Ti₂Rh₅GaB₂ (P4/mbm) by r2SCAN => electrons per atom (filled shells, Ga 4p) 2.3, band centre from the Fermi level (filled shells, Ga 4p) -4.22 eV, electrons per atom (filled shells, B 2p) 2.5, band centre from the Fermi level (filled shells, B 2p) -5.10 eV
BaSrCd2F8 (I-4) by r2SCAN => electrons per atom (filled shells, Ba 5p) 5.9, band centre from the valence band top (filled shells, Ba 5p) -8.04 eV, electrons per atom (filled shells, Cd 4d) 10, band centre from the valence band top (filled shells, Cd 4d) -4.54 eV, electrons per atom (filled shells, F 2p) 5.8, band centre from the valence band top (filled shells, F 2p) -1.01 eV
LaNi2Al3 (Cmcm) by r2SCAN => electrons per atom (filled shells, Al 3p) 2.3, band centre from the Fermi level (filled shells, Al 3p) -3.22 eV
La₈Pd₅Pt (I4̄) by r2SCAN => electrons per atom (filled shells, Pt 5d) 8.9, band centre from the Fermi level (filled shells, Pt 5d) -3.78 eV
Mg3Ni6Si2 (Im-3m) by r2SCAN => electrons per atom (filled shells, Ni 3d) 9.0, band centre from the Fermi level (filled shells, Ni 3d) -2.04 eV, electrons per atom (filled shells, Si 3p) 3.4, band centre from the Fermi level (filled shells, Si 3p) -4.43 eV
BaGa₂UCl₈ (Pmmm) by r2SCAN+rVV10 => electrons per atom (filled shells, U 5f) 2.8, band centre from the valence band top (filled shells, U 5f) -0.96 eV, electrons per atom (filled shells, Cl 3p) 5.4, band centre from the valence band top (filled shells, Cl 3p) -2.94 eV
Nb₂PdAl₃ (P6₃/mmc) by r2SCAN => electrons per atom (filled shells, Nb 4d) 4.3, band centre from the Fermi level (filled shells, Nb 4d) -1.74 eV, electrons per atom (filled shells, Pd 4d) 9.2, band centre from the Fermi level (filled shells, Pd 4d) -4.19 eV, electrons per atom (filled shells, Al 3p) 2.3, band centre from the Fermi level (filled shells, Al 3p) -3.51 eV
LaCo₂Al₉ (P6/mmm) by r2SCAN => electrons per atom (filled shells, La 5d) 2.0, band centre from the Fermi level (filled shells, La 5d) -2.69 eV, electrons per atom (filled shells, La 4f) 0.2, band centre from the Fermi level (filled shells, La 4f) -1.55 eV, electrons per atom (filled shells, Co 3d) 8.1, band centre from the Fermi level (filled shells, Co 3d) -2.53 eV
Cu₅Zn (P6̄2m) by r2SCAN => electrons per atom (filled shells, Cu 3d) 9.8, band centre from the Fermi level (filled shells, Cu 3d) -3.11 eV, electrons per atom (filled shells, Zn 3d) 10, band centre from the Fermi level (filled shells, Zn 3d) -7.68 eV
BaCuAs (P6₃/mmc) by r2SCAN+rVV10 => electrons per atom (filled shells, Ba 5p) 6.0, band centre from the Fermi level (filled shells, Ba 5p) -13.78 eV, electrons per atom (filled shells, Cu 3d) 9.8, band centre from the Fermi level (filled shells, Cu 3d) -3.04 eV, electrons per atom (filled shells, As 4s) 1.8, band centre from the Fermi level (filled shells, As 4s) -10.70 eV
Zr₆InGa (Pm3̄) by r2SCAN => electrons per atom (filled shells, Zr 4d) 3.1, band centre from the Fermi level (filled shells, Zr 4d) -1.51 eV, electrons per atom (filled shells, In 5s) 1.1, band centre from the Fermi level (filled shells, In 5s) -6.41 eV, electrons per atom (filled shells, In 5p) 2.5, band centre from the Fermi level (filled shells, In 5p) -2.39 eV
Ni9InSb2 (P4/mmm) by r2SCAN => electrons per atom (filled shells, Ni 3d) 8.9, band centre from the Fermi level (filled shells, Ni 3d) -1.91 eV, electrons per atom (filled shells, In 5s) 1.3, band centre from the Fermi level (filled shells, In 5s) -6.78 eV, electrons per atom (filled shells, In 5p) 2.5, band centre from the Fermi level (filled shells, In 5p) -4.13 eV